First-principles data

V5Mn4Rh (space group P4/mmm); r2SCAN; interband ε2 at 3 eV 21; interband ε2 at 5 eV 10
germanous chloride (space group C2/c, #15); r²SCAN+rVV10; a-axis electron effective mass 0.49 mₑ; me*[010] 0.73 mₑ; out-of-plane (⊥ ab) electron effective mass m* 0.93 mₑ
Ca₃PdAl₃Ge₂ (space group P6̄2m, #189); r2SCAN; electric field gradient Vzz at Ca -0.50 ×10²¹ V/m²; EFG asymmetry parameter η at the Ca site 0.33; size of the Ca NMR quadrupolar coupling CQ 0.490 MHz; maximum calcium nuclear quadrupole resonance (NQR) frequency 0.104 MHz; electric field gradient Vzz at Al -1.89 ×10²¹ V/m²; EFG asymmetry parameter η at the Al site 0.35
Li₄CaIn₈ (space group I4/mmm, #139); r2SCAN; interband ε2 at 0.5 eV 107; interband ε2 at 0.75 eV 66; interband ε2 at 1 eV 55; interband ε2 at 1.25 eV 53; interband ε2 at 1.5 eV 34; interband ε2 at 2 eV 23